Computed values

B3LYP-D4/C-PCM run on intermediate in the aqueous cleavage of the Si-O bond of Si(OSiH3)(OH)2-OSiH3 (a cluster model of SiO2) by F⁻ with NH4⁺, 3 further explicit waters, etchant at 1 mol/L, its parts already together, associative path; at this point: adduct finished: length of the Si–O bond to the leaving group = 1.774 Å, Si–F bond distance (new bond) = 1.718 Å, angle of the new bond relative to the bond to the leaving group = 179 deg
ωB97X-D3(BJ) run on the gas-phase ligand exchange Si(OCH3)4 + Si2H6 → SiH(OCH3)3 + CH3OSiH2SiH3 finished: Si–O bond distance (reacting bond, first reactant) = 1.63 Å, Si–O Mayer bond order in the first reactant (reacting bond) = 1.21, net charge on the Si atom in reactant 1 by Hirshfeld partitioning = 0.55 e, length of the reacting Si–H bond in the second reactant = 1.49 Å, Si–H Mayer bond order in the second reactant (reacting bond) = 0.95, q_Hirshfeld(Si) at the reaction site in reactant 2 = 0.2 e
B3LYP-D4/C-PCM run on the second intermediate in the aqueous cleavage of the Si-O bond of Si(OH)3-OSi(OH)3 (a cluster model of SiO2) by water (helped by H3PO4), 3 further explicit waters, etchant at 1 mol/L, associative path; at this point: adduct (remark: a structure keeps a stray imaginary mode) finished: length of the Si–O bond to the leaving group = 1.900 Å
B3LYP-D4/C-PCM run on second transition state in the aqueous cleavage of the Si-O bond of Si(NH2)(OH)2-OSiH3 (a cluster model of silicon oxynitride) by F⁻, 3 further explicit waters, etchant at 1 mol/L, associative path; at this point: Si-O breaks finished: length of the Si–O bond to the leaving group = 2.526 Å, imaginary frequency magnitude = 81 cm⁻¹
B3LYP-D4/C-PCM run on first intermediate in the aqueous cleavage of the Si-O bond of Si(OH)2F-OSiH3 (a cluster model of SiO2) by two HF, 3 further explicit waters, etchant at 1 mol/L, its parts already together, associative path; at this point: adduct finished: length of the Si–O bond to the leaving group = 1.642 Å
B3LYP-D4/C-PCM run on first transition state in the aqueous cleavage of the Si-O bond of Si(OSi(OH)3)(OH)2-OSi(OH)3 (a cluster model of SiO2) by H3PO4, 3 further explicit waters, etchant at 1 mol/L, associative path; at this point: Si-O forms finished: length of the Si–O bond to the leaving group = 1.630 Å, imaginary frequency magnitude = 115 cm⁻¹, length of the partially formed Si-O bond = 2.131 Å, bond angle between the attacking and departing groups = 85 deg
B3LYP-D4/C-PCM run on first transition state in the aqueous cleavage of the Si-O bond of SiF2-O in the ring SiF2O(SiH2O)3 (a cluster model of SiO2) by acid hydrolysis with H3O⁺, 3 further explicit waters, etchant at 1 mol/L, associative path; at this point: Si-O forms finished: length of the Si–O bond to the leaving group = 1.616 Å, imaginary frequency magnitude = 160 cm⁻¹, length of the partially formed Si-O bond = 2.331 Å, bond angle between the attacking and departing groups = 82 deg
B3LYP-D4/C-PCM run on intermediate in the aqueous cleavage of the Si-O bond of Si(OH)3-OH by HO2⁻ (keeping its O-O bond), 3 further explicit waters, etchant at 1 mol/L, associative path; at this point: adduct finished: length of the Si–O bond to the leaving group = 1.689 Å
ωB97X-D3(BJ) run on gas-phase reaction MoO2Br2 + Si(OCH3)(OSiH3)3 → MoO(OSi(OSiH3)3)(CH3O)Br2, second reactant: a molecular model of a methoxy group; surface modeled: silica finished: distance in the product between the formerly bonded Si and O atoms = 4.34 Å, MBO(Si···O) for the cleaved bond in the product = 0.00, length of the new molybdenum–oxygen bond in the reaction product = 1.82 Å, Mayer bond order between the newly bonded Mo and O atoms in the product = 1.13, length of the new silicon–oxygen bond in the reaction product = 1.65 Å, Mayer bond order between the newly bonded Si and O atoms in the product = 1.05
B3LYP-D4/C-PCM run on the first intermediate in the aqueous cleavage of the Si-O bond of SiF3-OSiH3 (a cluster model of SiO2) by HF with H3O⁺, 3 further explicit waters, etchant at 1 mol/L, its parts already together, associative path; at this point: adduct finished: length of the Si–O bond to the leaving group = 1.673 Å
B3LYP-D4/C-PCM run on second transition state in the aqueous cleavage of the Si-O bond of Si(OSiH3)F2-OSiH3 (a cluster model of SiO2) by HO2⁻ (keeping its O-O bond), 3 further explicit waters, etchant at 1 mol/L, associative path; at this point: Si-O forms finished: length of the Si–O bond to the leaving group = 1.715 Å, imaginary frequency magnitude = 50 cm⁻¹, length of the partially formed Si-O bond = 2.734 Å, bond angle between the attacking and departing groups = 82 deg
ωB97X-D3(BJ) run on the transition state of the gas-phase reaction SiCl3(CH2CH2CH3) + HOSiH2OSiH2OH → SiCl2(CH2CH2CH3)(OSiH2OSiH2OH) + HCl, singlet path; path: proton relay through the neighboring OH; second reactant: a molecular model of a pair of neighbouring silanols; surface modeled: silica finished: r_Si–O (forming bond) = 1.71 Å, Si–O Mayer bond order (forming bond) = 0.91, r_H–Cl (forming bond) = 1.94 Å, H–Cl Mayer bond order (forming bond) = 0.24, r_H–O (forming bond) = 1.14 Å, H–O Mayer bond order (forming bond) = 0.63
B3LYP-D4/C-PCM run on the first intermediate in the aqueous cleavage of the Si-O bond of SiF3-OSi(OH)3 (a cluster model of SiO2) by two HF, 3 further explicit waters, etchant at 1 mol/L, its parts already together, associative path; at this point: adduct finished: length of the Si–O bond to the leaving group = 1.649 Å
B3LYP-D4/C-PCM run on first intermediate in the aqueous cleavage of the Si-O bond of SiF3-OGe(OH)3 (a cluster model of SiGe's oxide) by HF, 3 further explicit waters, etchant at 1 mol/L, associative path; at this point: adduct finished: length of the Si–O bond to the leaving group = 1.652 Å
B3LYP-D4/C-PCM run on intermediate 2 of the aqueous Si(OSiH3)2(OH)-OSiH3 + NH3 reaction (Si-O bond breaking, cluster model of SiO2), 3 further explicit waters, etchant at 1 mol/L, associative path; at this point: adduct finished: length of the Si–O bond to the leaving group = 1.728 Å, Si–N bond distance (new bond) = 1.969 Å, angle of the new bond relative to the bond to the leaving group = 175 deg
B3LYP-D4/C-PCM run on second transition state (TS2) on the pathway in which OH⁻ attacks Si(OSiH3)F2-OSiH3 (a cluster representing SiO2) in water and breaks its Si–O bond, 3 further explicit waters, etchant at 1 mol/L, associative path; at this point: Si-O breaks finished: length of the Si–O bond to the leaving group = 2.571 Å, imaginary frequency magnitude = 63 cm⁻¹
B3LYP-D4/C-PCM run on second transition state in the aqueous cleavage of the Si-O bond of Si(OH)-O at a corner of the cube Si8O12, whose other corners bear H (a cluster model of SiO2) by HF with H3O⁺, 3 further explicit waters, etchant at 1 mol/L, its parts already together, associative path; at this point: H transfer finished: length of the Si–O bond to the leaving group = 1.669 Å, imaginary frequency magnitude = 382 cm⁻¹
B3LYP-D4/C-PCM run on intermediate in the aqueous cleavage of the Si-O bond of Si(NHSiH3)(OSiH3)(OH)-OSiH3 (a cluster model of silicon oxynitride) by F⁻, 3 further explicit waters, etchant at 1 mol/L, associative path; at this point: adduct finished: length of the Si–O bond to the leaving group = 1.781 Å, Si–F bond distance (new bond) = 1.735 Å, angle of the new bond relative to the bond to the leaving group = 178 deg
B3LYP-D4/C-PCM run on the first transition state in the aqueous cleavage of the Si-O bond of Si(OH)3-OSiH3 (a cluster model of SiO2) by acetic acid, 3 further explicit waters, etchant at 1 mol/L, associative path; at this point: Si-O forms finished: length of the Si–O bond to the leaving group = 1.698 Å, imaginary frequency magnitude = 115 cm⁻¹, length of the partially formed Si-O bond = 2.260 Å, bond angle between the attacking and departing groups = 175 deg
ωB97X-D3(BJ) run on intermediate of the gas-phase reaction Si(OCH3)3(CH2CH2CH3) + cyclo[OSiH2OSiH2OSiH2] → Si(OCH3)2(CH2CH2CH3)(OSiH2OSiH2OSiH2OCH3), singlet, with both the old and the new bonds; second reactant: a molecular model of a siloxane ring of three Si; surface modeled: silica finished: Si-O distance (shorter bond that the reaction breaks) = 1.77 Å, Si-O Mayer bond order (shorter bond that the reaction breaks) = 0.74, Si-O distance (longer bond that the reaction breaks) = 1.78 Å, Si-O Mayer bond order (longer bond that the reaction breaks) = 0.79, Si–O distance for the shorter bond formed in the reaction = 1.77 Å, bond order from Mayer analysis of the shorter Si–O bond formed on going from reactants to products = 0.76
ωB97X-D3(BJ) run on the transition state of the gas-phase reaction Al(CH3CH(CH3)O)(CH3)2 + Si(OH)3(Si(OH)3) → Al(Si(OH)3)(CH3)2 + Si(OH)3(OCH(CH3)2), singlet path, step 2 of 2; second reactant: a molecular model of an oxygen vacancy, which is an Si-Si bond; surface modeled: silica (remark: another of the model's groups binds in the highest saddle, which may lie too low) finished: silicon–oxygen distance for the bond that the reaction forms = 1.69 Å, Mayer bond order (MBO) of the Si–O bond created during the reaction = 0.92
B3LYP-D4/C-PCM run on first transition state in the aqueous cleavage of the Si-O bond of Si(OH)3-OSn(OH)3 (a cluster model of a silicate of Sn) by OH⁻, 3 further explicit waters, etchant at 1 mol/L, associative path; at this point: Si-O forms and 2 H transfers finished: length of the Si–O bond to the leaving group = 1.706 Å, imaginary frequency magnitude = 1190 cm⁻¹, length of the partially formed Si-O bond = 1.889 Å, bond angle between the attacking and departing groups = 88 deg
B3LYP-D4/C-PCM run on first transition state in the aqueous cleavage of the Si-O bond of SiF2-O in the ring SiF2O(SiH2O)4 (a cluster model of SiO2) by HF with H3O⁺, 3 further explicit waters, etchant at 1 mol/L, its parts already together, associative path; at this point: Si-F forms and H transfer finished: length of the Si–O bond to the leaving group = 1.611 Å, imaginary frequency magnitude = 173 cm⁻¹, length of the partially formed Si-F bond = 2.269 Å, bond angle between the attacking and departing groups = 81 deg
B3LYP-D4/C-PCM run on first transition state in the aqueous cleavage of the Si-O bond of Si(OSiH3)2(CH3)-OSiH3 (a cluster model of a low-k organosilicate) by water (helped by H2SO4), 3 further explicit waters, etchant at 1 mol/L, its parts already together, associative path; at this point: Si-O forms and 2 H transfers finished: length of the Si–O bond to the leaving group = 1.860 Å, imaginary frequency magnitude = 511 cm⁻¹, length of the partially formed Si-O bond = 1.936 Å, bond angle between the attacking and departing groups = 175 deg
B3LYP-D4/C-PCM run on second transition state in the aqueous cleavage of the Si-O bond of Si(OH)2-O in the ring Si(OH)2O(SiH2O)4 (a cluster model of SiO2) by HF, 3 further explicit waters, etchant at 1 mol/L, associative path; at this point: Si-O breaks and H transfer finished: length of the Si–O bond to the leaving group = 1.904 Å, imaginary frequency magnitude = 544 cm⁻¹
B3LYP-D4/C-PCM run on the first intermediate in the aqueous cleavage of the Si-O bond of Si(OH)3-OSiH3 (a cluster model of SiO2) by HF with H3PO4, 3 further explicit waters, etchant at 1 mol/L, its parts already together, associative path; at this point: adduct finished: length of the Si–O bond to the leaving group = 1.783 Å, Si–F bond distance (new bond) = 1.715 Å, angle of the new bond relative to the bond to the leaving group = 178 deg
B3LYP-D4/C-PCM run on first transition state in the aqueous cleavage of the Si-O bond of C6H18O3Si3 (SMILES C[Si]1(C)O[Si](C)(C)[O:2][Si:1](C)(C)O1, between its mapped atoms) by acid hydrolysis with H3O⁺, 3 further explicit waters, etchant at 1 mol/L, associative path; at this point: Si-O forms and H transfer finished: length of the Si–O bond to the leaving group = 1.651 Å, imaginary frequency magnitude = 93 cm⁻¹, length of the partially formed Si-O bond = 2.468 Å, bond angle between the attacking and departing groups = 82 deg
B3LYP-D4/C-PCM run on the first intermediate in the aqueous cleavage of the Si-O bond of Si(NH2)(OH)2-OSiH3 (a cluster model of silicon oxynitride) by H3PO4, 3 further explicit waters, etchant at 1 mol/L, associative path; at this point: adduct finished: length of the Si–O bond to the leaving group = 1.662 Å
B3LYP-D4/C-PCM run on aqueous Si(CH3)(OCH3)(CH2OC(O)(C(CH3)(=CH2)))-OCH3, starting structure, before any attack on the bond at the dash finished: length of the Si–O bond to the leaving group = 1.656 Å
B3LYP-D4/C-PCM run on second transition state of water attack on the SiO2 model cluster Si(OH)3-OSiH3 in aqueous solution (Si–O cleavage pathway), 2 further explicit waters, in pure water, associative path; at this point: Si-O breaks and 3 H transfers finished: length of the Si–O bond to the leaving group = 1.810 Å, imaginary frequency magnitude = 588 cm⁻¹
B3LYP-D4/C-PCM run on third saddle point along the reaction coordinate for Si–O cleavage by OH⁻ in water (SiO2 modeled as a SiF3-OSi(OH)F2 cluster), 3 further explicit waters, etchant at 1 mol/L, associative path; at this point: Si-O forms finished: length of the Si–O bond to the leaving group = 1.720 Å, imaginary frequency magnitude = 77 cm⁻¹, length of the partially formed Si-O bond = 2.836 Å, bond angle between the attacking and departing groups = 88 deg
B3LYP-D4/C-PCM run on second intermediate in the aqueous cleavage of the Si-O bond of Si(OSiH3)2F-OSiH3 (a cluster model of SiO2) by water (helped by NH3), 3 further explicit waters, etchant at 1 mol/L, associative path; at this point: adduct finished: length of the Si–O bond to the leaving group = 1.650 Å